Calculated properties

Within DFT (r2SCAN), an O atom (bonded to 2 In and 1 Zn; 3.77 Å from the defect) at interstitial H (charge -1; as H on metal; nearest metals In at 1.8 Å, Ga at 2.1 Å, Ga at 2.6 Å, Ga at 2.8 Å and Ga at 2.8 Å) in amorphous InGaZnO4 (cooled at 3 K/ps) (remark: such values missed their lab check; a learned potential made the glass; usually not the lowest form at this charge; includes a lasting rearrangement of the glass; the sign means little, as η is near 1) is found to have a quadrupole coupling C_Q of ¹⁷O of 4.43 MHz and a field-gradient asymmetry η of 0.93.